Simulation summary

formula; system; functional; smallest bond length between O of the adsorbate and Rh of the surface [Å]; length of the C–H bond in the adsorbed state [Å]; length of the C–O bond in the adsorbed state [Å]
CH3O adsorbed on Rh(111) precovered with 11.9 F per nm²; 1.01 nm² cell; rev-vdW-DF2; 2.04; 1.10; 1.46